We ran MACE-MPA-0 (machine-learned potential) on NbTaCSi [R3m] and found that its second-order elastic constant C<sub>44</sub> is 40.49 GPa, its Poisson's ratio from the Hill-averaged bulk and shear moduli is 0.365, its longitudinal acoustic velocity (polycrystalline average) is 5.194 km/s, its polycrystalline transverse sound velocity is 2.397 km/s and its θ<sub>D</sub> from the mean sound velocity is 331.5 K. When Cr<sub>4</sub>CN<sub>3</sub> [Pm-3m, No. 221] (under 7.5 GPa) is calculated with GGA-PBEsol, the second-order elastic constant C<sub>44</sub> is 96.47 GPa, the Poisson's ratio from the Hill-averaged bulk and shear moduli is 0.314, the longitudinal acoustic velocity (polycrystalline average) is 8.791 km/s, the polycrystalline transverse sound velocity is 4.577 km/s and the θ<sub>D</sub> from the mean sound velocity is 760.1 K. We ran GGA-PBE on rock-salt ScSb [Fm-3m] and found that its second-order elastic constant C<sub>44</sub> is 23.85 GPa. We ran SevenNet-l3i5 (machine-learned potential) on TiCoAl<sub>2</sub> [P3m1, No. 156] (remark: doubtful: it relaxed to a cell whose proportions differ from the given one's by over 8%) and found that its second-order elastic constant C<sub>44</sub> is 48.49 GPa, its Poisson's ratio from the Hill-averaged bulk and shear moduli is 0.376, its longitudinal acoustic velocity (polycrystalline average) is 6.118 km/s, its polycrystalline transverse sound velocity is 2.728 km/s and its θ<sub>D</sub> from the mean sound velocity is 372.2 K. We ran MACE-MPA-0 (machine-learned potential) on Bi<sub>2</sub>FeInO<sub>6</sub> [R3, No. 146] and found that its second-order elastic constant C<sub>44</sub> is 35.00 GPa, its Poisson's ratio from the Hill-averaged bulk and shear moduli is 0.325, its longitudinal acoustic velocity (polycrystalline average) is 4.226 km/s, its polycrystalline transverse sound velocity is 2.151 km/s and its θ<sub>D</sub> from the mean sound velocity is 297.4 K. When ordered Ti<sub>0.5</sub>Hf<sub>0.5</sub>C [P6<sub>3</sub>mc, No. 186] is calculated with PET-OMat-S (machine-learned potential), the second-order elastic constant C<sub>44</sub> is 96.87 GPa and the Poisson's ratio from the Hill-averaged bulk and shear moduli is 0.374. When ordered InAs<sub>0.5</sub>Sb<sub>0.5</sub> [P-4m2, No. 115] is calculated with GGA-PBEsol (remark: doubtful), the second-order elastic constant C<sub>44</sub> is 28.97 GPa, the Poisson's ratio from the Hill-averaged bulk and shear moduli is 0.313, the empirical Vickers hardness estimate is 3.209 GPa, the longitudinal acoustic velocity (polycrystalline average) is 3.702 km/s, the polycrystalline transverse sound velocity is 1.932 km/s and the θ<sub>D</sub> from the mean sound velocity is 204.7 K. We ran PET-OMat-S (machine-learned potential) on BaSrHf2O6 [P4/mmm] (at 3 GPa) and found that its second-order elastic constant C<sub>44</sub> is 85.31 GPa. We ran PET-OMat-S (machine-learned potential) on Sr<sub>2</sub>HfCrO<sub>6</sub> [P4/mmm, No. 123] and found that its second-order elastic constant C<sub>44</sub> is 86.91 GPa, its Poisson's ratio from the Hill-averaged bulk and shear moduli is 0.254, its longitudinal acoustic velocity (polycrystalline average) is 6.619 km/s, its polycrystalline transverse sound velocity is 3.800 km/s and its θ<sub>D</sub> from the mean sound velocity is 534.3 K. When ordered Sn<sub>0.5</sub>Ge<sub>0.5</sub>Te<sub>2</sub> [P-3m1, No. 164] is calculated with DFT-LDA, the second-order elastic constant C<sub>44</sub> is 16.03 GPa and the Poisson's ratio from the Hill-averaged bulk and shear moduli is 0.392. When Ge<sub>3</sub>C [P-4m2, No. 115] is calculated with GFN1-xTB (tight binding), the second-order elastic constant C<sub>44</sub> is 50.12 GPa, the Poisson's ratio from the Hill-averaged bulk and shear moduli is 0.290, the empirical Vickers hardness estimate is 7.060 GPa, the longitudinal acoustic velocity (polycrystalline average) is 5.500 km/s, the polycrystalline transverse sound velocity is 2.993 km/s and the θ<sub>D</sub> from the mean sound velocity is 377.3 K. We ran MACE-MPA-0 (machine-learned potential) on FePtNi<sub>6</sub> [P4/mmm, No. 123] and found that its second-order elastic constant C<sub>44</sub> is 126.1 GPa. We ran WC on ScYN<sub>2</sub> [P4/mmm, No. 123] and found that its second-order elastic constant C<sub>44</sub> is 143.0 GPa. We ran PET-MAD-S 1.6 (machine-learned potential) on RbI [P6<sub>3</sub>/mmc, No. 194] (under 1 GPa) and found that its second-order elastic constant C<sub>44</sub> is 12.53 GPa. When Al<sub>3</sub>As<sub>2</sub>Sb [P3m1, No. 156] (at the lattice parameters of Ga<sub>3</sub>As<sub>2</sub>Sb) is calculated with PET-OMAD-S (machine-learned potential), the second-order elastic constant C<sub>44</sub> is 29.60 GPa, the Poisson's ratio from the Hill-averaged bulk and shear moduli is 0.280, the longitudinal acoustic velocity (polycrystalline average) is 5.165 km/s, the polycrystalline transverse sound velocity is 2.854 km/s and the θ<sub>D</sub> from the mean sound velocity is 325.6 K. We ran PET-OMat-S (machine-learned potential) on MnCoNi<sub>6</sub> [P4/mmm, No. 123] and found that its second-order elastic constant C<sub>44</sub> is 129.7 GPa. We ran MACE-MPA-0 (machine-learned potential) on CdMnSe<sub>2</sub> [R-3m, No. 166] and found that its second-order elastic constant C<sub>44</sub> is 25.27 GPa. When ScInO<sub>3</sub> [R32, No. 155] is calculated with MACE-MPA-0 (machine-learned potential), the second-order elastic constant C<sub>44</sub> is 68.09 GPa, the Poisson's ratio from the Hill-averaged bulk and shear moduli is 0.313, the longitudinal acoustic velocity (polycrystalline average) is 6.789 km/s, the polycrystalline transverse sound velocity is 3.545 km/s and the θ<sub>D</sub> from the mean sound velocity is 506.7 K. We ran SevenNet-l3i5 (machine-learned potential) on Bi<sub>2</sub>YLuO<sub>6</sub> [P3m1, No. 156] and found that its second-order elastic constant C<sub>44</sub> is 52.93 GPa. We ran PET-MAD-S 1.6+D3(BJ) (machine-learned potential) on MoSeTe [P-6m2, No. 187] and found that its second-order elastic constant C<sub>44</sub> is 13.38 GPa. We ran SevenNet-l3i5 (machine-learned potential) on KBe<sub>2</sub>BO<sub>3</sub>Cl<sub>2</sub> [R32, No. 155] and found that its second-order elastic constant C<sub>44</sub> is 15.25 GPa, its Poisson's ratio from the Hill-averaged bulk and shear moduli is 0.239, its longitudinal acoustic velocity (polycrystalline average) is 6.553 km/s, its polycrystalline transverse sound velocity is 3.836 km/s and its θ<sub>D</sub> from the mean sound velocity is 493.6 K. We ran EAM (force field) on TiCu<sub>2</sub>Al [P4/mmm, No. 123] and found that its second-order elastic constant C<sub>44</sub> is 63.57 GPa, its Poisson's ratio from the Hill-averaged bulk and shear moduli is 0.339, its longitudinal acoustic velocity (polycrystalline average) is 4.584 km/s, its polycrystalline transverse sound velocity is 2.265 km/s and its θ<sub>D</sub> from the mean sound velocity is 309.9 K. We ran PET-OMat-S (machine-learned potential) on Ba2Pd4PSi3 [P4mm] and found that its second-order elastic constant C<sub>44</sub> is 54.41 GPa. When Co<sub>2</sub>PtNi<sub>5</sub> [P4/mmm, No. 123] is calculated with PET-OMat-S (machine-learned potential), the second-order elastic constant C<sub>44</sub> is 131.3 GPa. When TaNbC [P-3m1, No. 164] is calculated with MACE-MPA-0 (machine-learned potential), the second-order elastic constant C<sub>44</sub> is 81.85 GPa, the Poisson's ratio from the Hill-averaged bulk and shear moduli is 0.323, the longitudinal acoustic velocity (polycrystalline average) is 5.928 km/s, the polycrystalline transverse sound velocity is 3.034 km/s and the θ<sub>D</sub> from the mean sound velocity is 420.7 K. We ran SevenNet-l3i5 (machine-learned potential) on YRu<sub>3</sub>GaBi [P-6m2, No. 187] and found that its second-order elastic constant C<sub>44</sub> is 42.80 GPa. We ran MACE-MPA-0 (machine-learned potential) on In2Ga2AsSb3 [R3m] and found that its second-order elastic constant C<sub>44</sub> is 18.14 GPa. We ran MACE-MPA-0 (machine-learned potential) on ordered Sn<sub>0.5</sub>Si<sub>0.5</sub>C [P3m1, No. 156] and found that its second-order elastic constant C<sub>44</sub> is 66.27 GPa. We ran PET-OMat-S (machine-learned potential) on InGa<sub>2</sub>P<sub>2</sub>As [P3m1, No. 156] and found that its second-order elastic constant C<sub>44</sub> is 33.61 GPa, its Poisson's ratio from the Hill-averaged bulk and shear moduli is 0.254, its empirical Vickers hardness estimate is 5.644 GPa, its longitudinal acoustic velocity (polycrystalline average) is 4.981 km/s, its polycrystalline transverse sound velocity is 2.859 km/s and its θ<sub>D</sub> from the mean sound velocity is 329.3 K. When WS<sub>3</sub> [Pm-3m, No. 221] is calculated with r²SCAN, the second-order elastic constant C<sub>44</sub> is 27.52 GPa, the Poisson's ratio from the Hill-averaged bulk and shear moduli is 0.303, the longitudinal acoustic velocity (polycrystalline average) is 5.988 km/s, the polycrystalline transverse sound velocity is 3.180 km/s and the θ<sub>D</sub> from the mean sound velocity is 360.4 K. When LiWRu<sub>2</sub> [Fm-3m, No. 225] is calculated with GGA-PBEsol, the second-order elastic constant C<sub>44</sub> is 98.47 GPa, the Poisson's ratio from the Hill-averaged bulk and shear moduli is 0.323, the longitudinal acoustic velocity (polycrystalline average) is 5.542 km/s, the polycrystalline transverse sound velocity is 2.835 km/s and the θ<sub>D</sub> from the mean sound velocity is 398.1 K. We ran EAM (force field) on PtNi<sub>4</sub> [R-3m, No. 166] and found that its second-order elastic constant C<sub>44</sub> is 61.17 GPa, its Poisson's ratio from the Hill-averaged bulk and shear moduli is 0.333, its longitudinal acoustic velocity (polycrystalline average) is 4.678 km/s, its polycrystalline transverse sound velocity is 2.341 km/s and its θ<sub>D</sub> from the mean sound velocity is 345.0 K.